DFT results

Q: What does SevenNet-l3i5 (machine-learned potential) give for Mg2SnZnO4 [Cmmm]?
A: The θ_D^el is 375.2 K.

Q: What does r2SCAN+D4 give for the (10-10) surface of hcp Sr [P63/mmc] (10.8 Å film) (remark: doubtful: it includes the strain energy of another functional's geometry)?
A: The surface energy is 0.40 J m⁻².